We ran r2SCAN+rVV10 on Tl5GaS4 (Pmmn) and found that its heat of formation is -0.51 eV per atom.
We ran r2SCAN+rVV10 on CePtCl6 (#12) and found that its heat of formation is -1.58 eV per atom.
When Pt6Zn5Si (#71) is calculated with r²SCAN, the heat of formation is -0.62 eV per atom.
We ran r²SCAN on Ca5In3 (#189) and found that its heat of formation is -0.47 eV per atom.
We ran r²SCAN on FeRh5Zn2 (#139) and found that its heat of formation is -0.23 eV per atom.
We ran r²SCAN on Sc3CoSn2 (#62) and found that its heat of formation is -0.57 eV per atom.
When Ti3Mn2Pd (P4/mmm) is calculated with r²SCAN, the heat of formation is -0.32 eV per atom.
When C6H4N2O2S3 (#14) is calculated with r2SCAN+rVV10, the heat of formation is -0.06 eV per atom.
When Rb2CdCrCl6 (#139) is calculated with r2SCAN+U+rVV10, the heat of formation is -1.74 eV per atom.
We ran r2SCAN+rVV10 on FrYSe2 (#166) and found that its heat of formation is -2.00 eV per atom.
When Eu2BN2I (#11) is calculated with r²SCAN, the heat of formation is -1.48 eV per atom.
We ran r2SCAN+rVV10 on C3HF6KO4S2 (#15) and found that its heat of formation is -1.35 eV per atom.
When HfMn6Sn6 (P6/mmm) is calculated with r²SCAN, the heat of formation is -0.10 eV per atom.
We ran r²SCAN on Y3Zn2In2 (#12) and found that its heat of formation is -0.51 eV per atom.
We ran r²SCAN on ZrPdAu4 (#12) and found that its heat of formation is -0.41 eV per atom.
We ran r²SCAN on Sr3CaPtO6 (#167) and found that its heat of formation is -2.56 eV per atom.
We ran r2SCAN+U on CrTiF6 (#12) and found that its heat of formation is -3.36 eV per atom.
When RuZnSb6 (#12) is calculated with r2SCAN+rVV10, the heat of formation is -0.04 eV per atom.
When NaBa2AcSe4 (#10) is calculated with r2SCAN+rVV10, the heat of formation is -2.17 eV per atom.
When ScHf4Zr3N8 (#166) is calculated with r²SCAN, the heat of formation is -1.97 eV per atom.
When C4H12N2O8SeU (#12) is calculated with r2SCAN+rVV10, the heat of formation is -0.76 eV per atom.
When MgHgZn2Se4 (#121) is calculated with r2SCAN+rVV10, the heat of formation is -0.82 eV per atom.
We ran r²SCAN on Ta5Mo4Pd (#123) and found that its heat of formation is -0.20 eV per atom.
We ran r²SCAN on Sr2Zn5Si3 (#99) and found that its heat of formation is -0.36 eV per atom.